Q: What does rev-vdW-DF2 on r²SCAN+rVV10 geometries give for one N2 molecule in Si<sub>44</sub>N<sub>62</sub>H<sub>26</sub> supercell representing amorphous SiN:H with 20 at% H (remark: not checked against measurements; the glass is a bond-switching model; for the intact gas, which may also react with the glass)?
A: The median lowest-site insertion energy E<sub>ins</sub> (5 cells, free-gas reference, negative = bound) is 0.19 eV.

Q: What does PBE0-D3(BJ) on r²SCAN+rVV10 geometries give for one Xe atom in SiO<sub>2</sub> in the amorphous state (remark: not checked against measurements; a learned potential made the glass)?
A: The median lowest-site insertion energy E<sub>ins</sub> (5 cells, free-gas reference, negative = bound) is -0.32 eV.

Q: What does r²SCAN on r²SCAN+rVV10 geometries give for one CH4 molecule in Si<sub>4</sub>O<sub>5</sub>N<sub>2</sub> in the amorphous state (remark: not checked against measurements; a learned potential made the glass)?
A: The median lowest-site insertion energy E<sub>ins</sub> (5 cells, free-gas reference, negative = bound) is 0.22 eV.

Q: What does r²SCAN+rVV10 give for one H2 molecule in amorphous porous organosilicate (SiCOH) with a 2:3 molar ratio of methyl groups to silicon (Si<sub>27</sub>C<sub>18</sub>O<sub>45</sub>H<sub>54</sub> structural model) (remark: not checked against measurements; the glass is a bond-switching model)?
A: The median lowest-site insertion energy E<sub>ins</sub> (5 cells, free-gas reference, negative = bound) is -0.09 eV and the median of the minimum-energy-site solution energies of 5 cells (ZPVE included, free gas as reference, negative means bound) is -0.04 eV.

Q: What does r²SCAN on r²SCAN+rVV10 geometries give for one HCl molecule in amorphous SiO2 with one OH group to six Si (modelled as Si36O75H6) (remark: not checked against measurements; the glass is a bond-switching model)?
A: The median lowest-site insertion energy E<sub>ins</sub> (5 cells, free-gas reference, negative = bound) is -0.23 eV.

Q: What does rev-vdW-DF2 on r²SCAN+rVV10 geometries give for one N2 molecule in organosilicate glass (SiCOH) with CH2 as a quarter of its bridges (modelled as Si32C16O48H32) (remark: not checked against measurements; the glass is a bond-switching model)?
A: The median lowest-site insertion energy E<sub>ins</sub> (5 cells, free-gas reference, negative = bound) is -0.26 eV.

Task: estimate the PBE0-D3(BJ) on r²SCAN+rVV10 geometries result for one Kr atom in non-crystalline SiBCN with 8 atom % H (represented by Si<sub>28</sub>B<sub>24</sub>N<sub>54</sub>C<sub>8</sub>H<sub>10</sub>) (remark: not checked against measurements; the glass is a bond-switching model; in some cells counted from a lower form of the glass).
Answer: median lowest-site insertion energy E<sub>ins</sub> (5 cells, free-gas reference, negative = bound) -0.33 eV

Q: What does rev-vdW-DF2 on r²SCAN+rVV10 geometries give for one N2 molecule in organosilicate glass (SiCOH) with one methyl group to each Si (modelled as Si22C22O33H66) (remark: not checked against measurements; the glass is a bond-switching model)?
A: The median lowest-site insertion energy E<sub>ins</sub> (5 cells, free-gas reference, negative = bound) is -0.18 eV.

Task: estimate the PBE0-D3(BJ) on r²SCAN+rVV10 geometries result for one H2O molecule in SiOₓ (amorphous, x = 1.75, cell formula Si<sub>40</sub>O<sub>70</sub>) (remark: not checked against measurements; the glass is a bond-switching model).
Answer: median lowest-site insertion energy E<sub>ins</sub> (5 cells, free-gas reference, negative = bound) -0.52 eV

Q: What does PBE0-D3(BJ) on r²SCAN+rVV10 geometries give for one Ar atom in HfO<sub>2</sub> in the amorphous state (remark: not checked against measurements; a learned potential made the glass)?
A: The median lowest-site insertion energy E<sub>ins</sub> (5 cells, free-gas reference, negative = bound) is 1.65 eV.

Q: What does PBE0-D3(BJ) on r²SCAN+rVV10 geometries give for one H2O molecule in amorphous Al3O3N (remark: not checked against measurements; a learned potential made the glass; for the intact gas, which may also react with the glass)?
A: The median lowest-site insertion energy E<sub>ins</sub> (5 cells, free-gas reference, negative = bound) is -0.20 eV.

Task: estimate the r²SCAN on r²SCAN+rVV10 geometries result for one He atom in trigonally bonded (sp²) a-BN (remark: not checked against measurements; the glass is a bond-switching model).
Answer: median lowest-site insertion energy E<sub>ins</sub> (5 cells, free-gas reference, negative = bound) 0.00 eV

Task: estimate the r²SCAN on r²SCAN+rVV10 geometries result for one NO molecule in P-doped amorphous SiO2 (PSG) with eight Si atoms for every P atom (simulation cell Si<sub>32</sub>P<sub>4</sub>O<sub>74</sub>) (remark: not checked against measurements; the glass is a bond-switching model; the search can miss sites where the gas takes an electron or reacts).
Answer: median lowest-site insertion energy E<sub>ins</sub> (5 cells, free-gas reference, negative = bound) -0.10 eV

Task: estimate the r²SCAN+rVV10 result for one H2 molecule in non-crystalline SiOCN with 11 atom % H (represented by Si<sub>40</sub>O<sub>40</sub>N<sub>18</sub>C<sub>10</sub>H<sub>14</sub>) (remark: not checked against measurements; the glass is a bond-switching model).
Answer: median lowest-site insertion energy E<sub>ins</sub> (5 cells, free-gas reference, negative = bound) -0.14 eV and median of the minimum-energy-site solution energies of 5 cells (ZPVE included, free gas as reference, negative means bound) -0.08 eV

Q: What does rev-vdW-DF2 on r²SCAN+rVV10 geometries give for one N2 molecule in amorphous AlN (remark: not checked against measurements; a learned potential made the glass; for the intact gas, which may also react with the glass; in some cells the gas is partly an ion, which semilocal DFT favours)?
A: The median lowest-site insertion energy E<sub>ins</sub> (5 cells, free-gas reference, negative = bound) is 2.40 eV.

Task: estimate the r²SCAN on r²SCAN+rVV10 geometries result for one N2 molecule in Al<sub>2</sub>SiO<sub>5</sub> in the amorphous state (remark: not checked against measurements; a learned potential made the glass; in some cells counted from a lower form of the glass).
Answer: median lowest-site insertion energy E<sub>ins</sub> (5 cells, free-gas reference, negative = bound) 0.40 eV

Q: What does r²SCAN on r²SCAN+rVV10 geometries give for one H2 molecule in F-doped silicon oxide (SiOF) with 7 at.% F (amorphous Si<sub>36</sub>F<sub>8</sub>O<sub>68</sub> model) (remark: not checked against measurements; the glass is a bond-switching model)?
A: The median lowest-site insertion energy E<sub>ins</sub> (5 cells, free-gas reference, negative = bound) is -0.04 eV.

Q: What does PBE0-D3(BJ) on r²SCAN+rVV10 geometries give for one H2O molecule in non-crystalline SiCN hydrogenated to 39 at.% H (cell formula Si<sub>36</sub>N<sub>22</sub>C<sub>28</sub>H<sub>54</sub>) (remark: not checked against measurements; the glass is a bond-switching model; for the intact gas, which may also react with the glass)?
A: The median lowest-site insertion energy E<sub>ins</sub> (5 cells, free-gas reference, negative = bound) is -0.56 eV.

Q: What does PBE0-D3(BJ) on r²SCAN+rVV10 geometries give for one CH4 molecule in amorphous H<sub>12</sub>Si<sub>108</sub> (a-Si:H, 10 at.% H) (remark: not checked against measurements; a learned potential made the glass)?
A: The median lowest-site insertion energy E<sub>ins</sub> (5 cells, free-gas reference, negative = bound) is -0.06 eV.

Task: estimate the PBE0-D3(BJ) on r²SCAN+rVV10 geometries result for one H2O molecule in amorphous carbon-doped silicon oxide (SiCOH) with a methyl/Si molar ratio of one third (represented by Si<sub>30</sub>C<sub>10</sub>O<sub>55</sub>H<sub>30</sub>) (remark: not checked against measurements; the glass is a bond-switching model).
Answer: median lowest-site insertion energy E<sub>ins</sub> (5 cells, free-gas reference, negative = bound) -0.45 eV

Q: What does rev-vdW-DF2 on r²SCAN+rVV10 geometries give for one triplet O2 molecule in hydrogenated amorphous silicon carbide (SiC:H) with 42% H (modelled as Si40C44H60) (remark: not checked against measurements; the glass is a bond-switching model; the search can miss sites where the gas takes an electron or reacts)?
A: The median lowest-site insertion energy E<sub>ins</sub> (5 cells, free-gas reference, negative = bound) is -0.12 eV.

Q: What does r²SCAN on r²SCAN+rVV10 geometries give for one Ne atom in H-free amorphous silicon oxycarbide with 9 at.% C (Si<sub>42</sub>C<sub>10</sub>O<sub>64</sub> model) (remark: not checked against measurements; the glass is a bond-switching model)?
A: The median lowest-site insertion energy E<sub>ins</sub> (5 cells, free-gas reference, negative = bound) is -0.06 eV.

Task: estimate the PBE0-D3(BJ) on r²SCAN+rVV10 geometries result for one H2O molecule in InGaZnO<sub>4</sub> in the amorphous state (remark: not checked against measurements; a learned potential made the glass; for the intact gas, which may also react with the glass).
Answer: median lowest-site insertion energy E<sub>ins</sub> (5 cells, free-gas reference, negative = bound) -0.73 eV

Q: What does r²SCAN on r²SCAN+rVV10 geometries give for one N2 molecule in Si<sub>3</sub>N<sub>4</sub> in the amorphous state (remark: not checked against measurements; a learned potential made the glass; for the intact gas, which may also react with the glass)?
A: The median lowest-site insertion energy E<sub>ins</sub> (5 cells, free-gas reference, negative = bound) is 1.54 eV.